Computed values

r²SCAN-L run on TaNbS3Se (space group P3m1, no. 156) (remark: doubtful: it includes the strain energy of another functional's geometry) finished: formation energy from the elements = -1.09 eV per atom
TPSS run on BeHg2MgTe4 (space group P-4m2, no. 115) (remark: doubtful: it includes the strain energy of another functional's geometry) finished: formation energy from the elements = -0.33 eV per atom
r²SCAN run on Pt5Ti3 (space group P4/mmm, no. 123) finished: formation energy from the elements = -0.98 eV per atom
optB88-vdW run on CaSr2BaSe2S2 (space group P2/m, no. 10) finished: formation energy from the elements = -2.39 eV per atom
HSE06 run on Ge7S5SeTe (space group R3m) (remark: doubtful: it includes the strain energy of another functional's geometry) finished: formation energy from the elements = -0.11 eV per atom
PET-OMAD-S (machine-learned potential) run on Si4CGe3 (space group P3m1) finished: formation energy from the elements = 0.25 eV per atom
HSE06 run on Rh2MoW (space group Cmmm, no. 65) (remark: doubtful: it includes the strain energy of another functional's geometry) finished: formation energy from the elements = -0.23 eV per atom
MACE-MPA-0 (machine-learned potential) run on NiPd4 (space group I4/mmm, no. 139) finished: formation energy from the elements = 0.00 eV per atom
r²SCAN run on Ga6PAs4Sb (space group P3m1, no. 156) finished: formation energy from the elements = -0.39 eV per atom
SCAN+rVV10 run on La4SeO (space group Cm, no. 8) (remark: doubtful: it includes the strain energy of another functional's geometry) finished: formation energy from the elements = -1.56 eV per atom
r²SCAN run on AlIn7P8 (space group F-43m, no. 216) finished: formation energy from the elements = -0.41 eV per atom
r²SCAN run on Ga3Cu6Sr2Ba (space group C2/m, no. 12) finished: formation energy from the elements = -0.26 eV per atom
r²SCAN run on VTa2WC3 (space group R3m, no. 160) finished: formation energy from the elements = -0.49 eV per atom
vdW-DF-C09 run on TlAuI2Br2 (space group C2/c, no. 15) finished: formation energy from the elements = -0.77 eV per atom
r²SCAN run on WNb (space group Fd-3m) finished: formation energy from the elements = -0.06 eV per atom
r²SCAN+SOC run on MoZn3Ga3 (space group R-3m) finished: formation energy from the elements = -0.06 eV per atom
HSE06 run on CdLi2GeSe2Te2 (space group Fmm2, no. 42) (remark: doubtful: it includes the strain energy of another functional's geometry) finished: formation energy from the elements = -0.73 eV per atom
MACE-MPA-0 (machine-learned potential) run on W3Nb5 (space group R32, no. 155) finished: formation energy from the elements = 0.14 eV per atom
PBEsol run on Hg4SSeTe2 (space group P-42m) finished: formation energy from the elements = -0.15 eV per atom
PBEsol run on VPd2Au (space group P4/mmm) finished: formation energy from the elements = -0.22 eV per atom
SCAN run on palladium diantimonide (space group Pnnm, no. 58) finished: formation energy from the elements = -0.42 eV per atom
MS-PBEl run on InNi2CoSb (space group P3m1, no. 156) finished: formation energy from the elements = -0.02 eV per atom
r²SCAN run on WMoSi2C4 (space group P3m1, no. 156) finished: formation energy from the elements = 0.13 eV per atom
HSE06 run on NbAlPb2O6 (space group Fm-3m, no. 225) finished: formation energy from the elements = -2.22 eV per atom
RPA@r²SCAN run on InKS2 (space group I-4m2, no. 119) finished: formation energy from the elements = -1.19 eV per atom
HSE06 run on Al5AgNbTi (space group P4/mmm, no. 123) (remark: doubtful: it includes the strain energy of another functional's geometry) finished: formation energy from the elements = -0.22 eV per atom
HSE06 run on AlInB2SbP3 (space group Pmm2, no. 25) finished: formation energy from the elements = -0.01 eV per atom
r²SCAN run on LiNaSeO4 (space group I-4, no. 82) finished: formation energy from the elements = -1.53 eV per atom
SG4 run on Mo2SbP (space group Pmn21) finished: formation energy from the elements = -0.30 eV per atom
SCAN run on Al3In2PdY3 (space group P-62m, no. 189) finished: formation energy from the elements = -0.81 eV per atom
PBEsol run on Hg2Mn2MgTe5 (space group Imm2, no. 44) (remark: not the ground state) finished: formation energy from the elements = -0.17 eV per atom
r²SCAN+rVV10 run on NiSr2Si3 (space group Pmm2, no. 25) finished: formation energy from the elements = -0.56 eV per atom